Simulation summary

When MgMnTa₂Se₆ in P1, No. 1 is calculated with r2SCAN+rVV10, the E_f is -1.00 eV per atom.
When BeSi₂O₅ in Ccc2, No. 37 is calculated with r2SCAN+rVV10, the E_f is -3.02 eV per atom.
We ran r2SCAN+U on AcVO₃ in Imma, No. 74 and found that its E_f is -3.27 eV per atom.
When Li2CuVO4 in Pc is calculated with r2SCAN+U, the E_f is -2.10 eV per atom.
When Ca2Nb3W3O18 in P-3m1 is calculated with r2SCAN meta-GGA, the E_f is -2.61 eV per atom.
We ran r2SCAN+rVV10 on ZrSe3 in P21/m and found that its E_f is -1.24 eV per atom.
When FeNi₄Sn₄ in P6₃/mmc, No. 194 is calculated with r2SCAN meta-GGA, the E_f is -0.12 eV per atom.
When ZrNF in F-43m, No. 216 is calculated with r2SCAN meta-GGA, the E_f is -2.61 eV per atom.
We ran r2SCAN meta-GGA on Th₂MoOs₃ in R-3m, No. 166 and found that its E_f is -0.23 eV per atom.
We ran r2SCAN+rVV10 on Rh₂Pd₃Bi₄ in P2₁/m, No. 11 and found that its E_f is -0.19 eV per atom.
When Cu₃Si₂Bi₃ in P1, No. 1 is calculated with r2SCAN+rVV10, the E_f is 0.02 eV per atom.
When Au₂UTe₆ in I4/mmm, No. 139 is calculated with r2SCAN+rVV10, the E_f is -0.27 eV per atom.
We ran r2SCAN meta-GGA on Zr2AuIn2 in Fdd2 and found that its E_f is -0.43 eV per atom.
When SnSi₆ in C2/m, No. 12 is calculated with r2SCAN meta-GGA, the E_f is 0.04 eV per atom.
We ran r2SCAN meta-GGA on CsRbAg₂(NO₃)₂F₂ in P-6m2, No. 187 and found that its E_f is -1.05 eV per atom.
When tetradymite-type Bi₂Te₂Se is calculated with r2SCAN+rVV10, the E_f is -0.34 eV per atom. As measured, Bi2Te2Se (R-3m) has a formation enthalpy of -112 kJ/mol, or -0.232 eV/atom.
When In2CrO3 in P-3 is calculated with r2SCAN+U, the E_f is -1.73 eV per atom.
When CaPbSb₂O₈ in Imm2, No. 44 is calculated with r2SCAN meta-GGA, the E_f is -1.67 eV per atom.
We ran r2SCAN+U on CaFeO(AsO₄) in P2₁2₁2₁, No. 19 and found that its E_f is -2.11 eV per atom.
When In₂Ge₃Sb₂ in Pmn2₁, No. 31 is calculated with r2SCAN+rVV10, the E_f is -0.04 eV per atom.
We ran r2SCAN meta-GGA on Ca₈La₁₂Fe₈AgC₁₂Sb₇ in Fm-3m, No. 225 and found that its E_f is -0.55 eV per atom.
When Tl₂MgTe₄ in R-3m, No. 166 is calculated with optB86b-vdW, the E_f is -0.24 eV per atom.
We ran r2SCAN meta-GGA on Fe₄Pd₃Pt₉ in R3m, No. 160 and found that its E_f is -0.27 eV per atom.
We ran r2SCAN+rVV10 on ScSbSe₂ in P2₁/m, No. 11 and found that its E_f is -1.24 eV per atom.
We ran r2SCAN meta-GGA on MgCoSnS3 in Pnma and found that its E_f is -0.83 eV per atom.
We ran optB86b-vdW on ordered In₀.₅Al₀.₅Se in I4/mcm, No. 140 and found that its E_f is -0.70 eV per atom.
When Cs₁₀CrAs₁₄O₄I₂ in P1, No. 1 is calculated with r2SCAN+rVV10, the E_f is -1.02 eV per atom.
We ran r2SCAN meta-GGA on Y2TiAl in Immm and found that its E_f is -0.19 eV per atom.
When Sr₃Lu₂O₆ in C2/m, No. 12 is calculated with r2SCAN meta-GGA, the E_f is -3.25 eV per atom.
We ran r2SCAN+rVV10 on ScGaTe₂Se in Pnma, No. 62 and found that its E_f is -1.01 eV per atom.
When Ti2Co2NiCuIn2 in P4/nmm is calculated with DFT (PBEsol), the E_f is -0.28 eV per atom.
We ran r2SCAN+rVV10 on BiScTe₃ in P4/nmm, No. 129 and found that its E_f is -0.59 eV per atom.